Computed values

Crystal  Symmetry  expt.  Functional  Remark  Formation energy [eV/atom]
zinc-blende CdSe  F-43m  CdSe (hexagonal, P63mc): formation enthalpy -144.8 kJ/mol (298 K)  DFT-r2SCAN  -  -0.75
Sr4Mg3  I4/mmm  -  DFT-HSE06  doubtful: it includes the strain energy of another functional's geometry  -0.01